DFT results

Crystal	Symmetry	Theory	Result
monoclinic Mo4 Nb3 W4	C2/m	r²SCAN	n(Nb 4d) per atom summed over filled states 4.2; normalized first moment of the occupied Nb 4d projected density of states about E_F -2.36 eV; n(W 5d) per atom summed over filled states 4.9; normalized first moment of the occupied W 5d projected density of states about E_F -2.66 eV; n(Mo 4d) per atom summed over filled states 5.2; normalized first moment of the occupied Mo 4d projected density of states about E_F -2.58 eV
tetragonal As3 Hf1 Sc2	I4/mmm	r²SCAN	main component V_zz of the EFG tensor at Sc 0.48 ×10²¹ V/m²; Sc quadrupolar asymmetry parameter η_Q 0.00; size of the Sc NMR quadrupolar coupling C_Q 2.55 MHz; highest nuclear quadrupole resonance frequency of scandium 0.546 MHz; main component V_zz of the EFG tensor at Hf -7.67 ×10²¹ V/m²; Hf quadrupolar asymmetry parameter η_Q 0.00
Hf2ZrRu3	P4/mmm	r²SCAN	optical reflectivity R at 450 nm 47 %; optical reflectivity R at 550 nm 50 %; optical reflectivity R at 633 nm 53 %; optical reflectivity R at 650 nm 54 %
tetragonal La1 Ni10 Si2	P4/nmm	r²SCAN	nearest-neighbour Ni–Si distance 2.31 Å; closest Ni–Ni contact distance 2.37 Å; nearest-neighbour La–Ni distance 2.93 Å
monoclinic Fe1 Li4 O6 Sb1	C2	r2SCAN+U	n(O 2p) per atom summed over filled states 5.2; normalized first moment of the occupied O 2p projected density of states about the VBM -2.49 eV
rhombohedral Ca1 O3 Pd1	R-3	r²SCAN	effective mass of holes in the a–b plane 3.9 m_0; hole mass parallel to the c-axis 8.6 m_0
CsTa4S8	R-3m	r2SCAN+rVV10	maximum ρλ over the transport axes 858 ×10⁻¹⁶ Ω m²
hexagonal In3 Mg3 Pd2 Pt1	P-62m	r²SCAN	density of states at the Fermi level 0.31 per eV per atom
monoclinic C14H14Cl2N2O4Zn	C2/c	r2SCAN + SOC	r2SCAN+SOC band gap 3.33 eV
GdFeO3-type bismuth manganite	-	r2SCAN+U	m_e* 1.70 m_0
TlErCr2O8	P-3m1	r²SCAN	n(Cr 3d) per atom summed over filled states 3.9; normalized first moment of the occupied Cr 3d projected density of states about the VBM -3.54 eV; n(O 2p) per atom summed over filled states 4.7; normalized first moment of the occupied O 2p projected density of states about the VBM -1.92 eV
hexagonal Ge1 In3 La3 Rh2	P-62m	r²SCAN	density of states at the Fermi level 0.45 per eV per atom